Computed values

1. Bi substituting for Cu at the Σ5 (210)[001] symmetric tilt grain boundary in fcc Cu, one Bi atom per 0.14 nm² of boundary, pulled along its normal at 0 K with the lateral lattice held, 30-site bicrystal 3.6 Å across at its narrowest with boundaries 12 Å apart: PBEsol (remark: not checked against measurements; usually a few % past an instability) ideal strength in tension, taken as the highest normal stress 12.2 GPa
2. Mo (Im-3m), in tension along [221], other stresses relaxed: r2SCAN (remark: this method missed its lab check; in r2SCAN an instability sets in before the peak) ideal tensile strength (first maximum of the true stress) 34.2 GPa, σ_ideal/E 0.122
3. silicon (Fd-3m), relaxed [111] tensile loading at a fixed hydrostatic pressure of 8 GPa, with the pressurized crystal as the stress and strain reference: PBEsol (remark: not checked against measurements) ideal tensile strength (first maximum of the true stress) 26.8 GPa, nominal tensile strain at the stress maximum 20 %
4. Σ7 (321)[-111] symmetric tilt grain boundary in fcc Al, uniaxial tensile strain along the GB normal, no Poisson contraction, 0 K, 52-site bicrystal, narrowest width 4.9 Å, GB separation 14 Å, cutoff energy 450 eV: RPBE (remark: not checked against measurements; usually a few % past an instability) ideal strength in tension, taken as the highest normal stress 8.1 GPa
5. aluminum nitride (P6_3mc), ordered Ga-for-Al substitution (1 per 4 Al sites), hexagonal wurtzite, P3m1-symmetric Al3GaN4 cell with no net charge, containing pure Ga (0001) atomic layers, stretched along [0001], free of lateral and shear stress: RPBE (remark: not checked against measurements; earlier instabilities weren't tested) ideal tensile strength (first maximum of the true stress) 32.7 GPa, nominal tensile strain at the stress maximum 14.1 %, relative change in ideal tensile strength (ITS) compared with the undoped material -7.8 %
6. GaN (P63mc), wurtzite structure, under a constant hydrostatic tension of 2 GPa, in tension along [2-1-10], other stresses relaxed, stress and strain counted from the hydrostatic state: HSE06 on r2SCAN geometries (remark: not checked against measurements) tensile σ_ideal (estimated at r2SCAN ε_peak) 39.5 GPa
7. gallium arsenide (F-43m), ordered Sb-for-As substitution (1 per 4 As sites), Ga4As3Sb (P-43m), uncharged cell, stretched in the [111] direction with all other strains free to relax: PBEsol (remark: not checked against measurements; earlier instabilities weren't tested) ideal tensile strength (first maximum of the true stress) 11.6 GPa, nominal tensile strain at the stress maximum 16 %, relative change in ideal tensile strength (ITS) compared with the undoped material -9.5 %